Computed values

Within r2SCAN with HSE06 band edges, the H interstitial in scheelite-type calcium selenate is found to have a transition level ε(+1/0) measured from the VBM of 3.24 eV, a transition level ε(+1/0) measured down from the CBM of 2.53 eV, a transition level ε(0/-1) measured from the VBM of 3.40 eV and a transition level ε(0/-1) measured down from the CBM of 2.38 eV.

Mo at the As position in NaW2O5(AsO4) (P212121) was studied in HSE06 (remark: further charges may be stable), where its transition level ε(+1/0) measured from the VBM equals 3.20 eV and its transition level ε(+1/0) measured down from the CBM equals 0.02 eV.

Within r2SCAN+rVV10 with HSE06 band edges, F at the Te position in CaLaAgTe3 (P21/m) (Wyckoff 2e, x = 0.58, y = 0.25, z = 0.34) is found to have a transition level ε(+1/0) measured from the VBM of 1.23 eV and a transition level ε(+1/0) measured down from the CBM of 0.02 eV.

Within r2SCAN with HSE06 band edges, the N interstitial in quartz (silica) (P3221) (remark: further charges may be stable) is found to have a transition level ε(-1/-3) measured from the VBM of 6.24 eV and a transition level ε(-1/-3) measured down from the CBM of 1.54 eV.

Within r2SCAN with HSE06 band edges, a vacancy on the Ni sublattice in Ni2Sc2O7 (Fd-3m) is found to have a transition level ε(+1/0) measured from the VBM of 1.01 eV, a transition level ε(+1/0) measured down from the CBM of 1.00 eV, a transition level ε(0/-1) measured from the VBM of 1.34 eV and a transition level ε(0/-1) measured down from the CBM of 0.66 eV.

Within r2SCAN with HSE06 band edges, F at the Se position in Ca5SeS4 (C2/m) is found to have a transition level ε(+1/0) measured from the VBM of 3.18 eV and a transition level ε(+1/0) measured down from the CBM of 0.05 eV.

A native Al interstitial in magnesium aluminate (Cmcm) was studied in r2SCAN with HSE06 band edges (remark: further charges may be stable), where its transition level ε(+3/+1) measured from the VBM equals 5.00 eV and its transition level ε(+3/+1) measured down from the CBM equals 2.12 eV.

Within HSE06, La at the Ba position in Ba7Zr(BO3)6 (R-3) (Wyck. 3a, frac. coords. 0 0 0) (remark: further charges may be stable) is found to have a transition level ε(+1/0) measured from the VBM of 4.95 eV and a transition level ε(+1/0) measured down from the CBM of 0.79 eV.

Bi at the Pb position in beta-lead(II) oxide was studied in HSE06 (remark: further charges may be stable), where its transition level ε(+1/0) measured from the VBM equals 2.96 eV and its transition level ε(+1/0) measured down from the CBM equals 0.00 eV.

Within r2SCAN, a vacancy on the O sublattice complexed with Ca at the Al position in alpha-alumina (remark: at or just beyond a band edge in HSE06) is found to have a transition level ε(-1/-2) measured from the VBM of 7.30 eV.

Within HSE06, Cl at the O position in ditellurium pentoxide (P21) (Wyck. 2a, frac. coords. 0.12 0.35 0.49) is found to have a transition level ε(+1/-1) measured from the VBM of 2.55 eV and a transition level ε(+1/-1) measured down from the CBM of 0.62 eV.

Within HSE06, a vacancy on the Mg sublattice in Bi2Mg4O9 (P-3c1) (4d (1/3, 2/3, z) with z = 0.31) is found to have a transition level ε(+3/+2) measured from the VBM of 0.80 eV, a transition level ε(+3/+2) measured down from the CBM of 2.05 eV, a transition level ε(+2/+1) measured from the VBM of 0.84 eV, a transition level ε(+2/+1) measured down from the CBM of 2.01 eV, a transition level ε(+1/0) measured from the VBM of 1.47 eV and a transition level ε(+1/0) measured down from the CBM of 1.38 eV.

The H interstitial complexed with Mg at the Hf position in ferroelectric orthorhombic hafnium oxide was studied in r2SCAN (remark: the host may rearrange around Mg_Hf–H_i(+2); a lower state of Mg_Hf–H_i(+2) may be missing; the host may rearrange around Mg_Hf–H_i(+1)), where its transition level ε(+2/+1) measured from the VBM equals -0.30 eV.

Br on Te's site in InGeTe3 (P-31m) was studied in DD-RSH-CAM (remark: further charges may be stable), where its transition level ε(+1/-1) measured from the VBM equals 1.03 eV and its transition level ε(+1/-1) measured down from the CBM equals 0.09 eV.

Rh at the Zn position in wurtzite zinc oxide was studied in HSE06, where its transition level ε(+2/+1) measured from the VBM equals 0.94 eV, its transition level ε(+2/+1) measured down from the CBM equals 1.59 eV, its transition level ε(+1/0) measured from the VBM equals 1.19 eV and its transition level ε(+1/0) measured down from the CBM equals 1.34 eV.

Within r2SCAN with HSE06 band edges, As at the Si position in lutetium pyrosilicate (C2/m) is found to have a transition level ε(+1/-1) measured from the VBM of 3.81 eV, a transition level ε(+1/-1) measured down from the CBM of 2.73 eV, a transition level ε(-1/-3) measured from the VBM of 6.00 eV and a transition level ε(-1/-3) measured down from the CBM of 0.54 eV.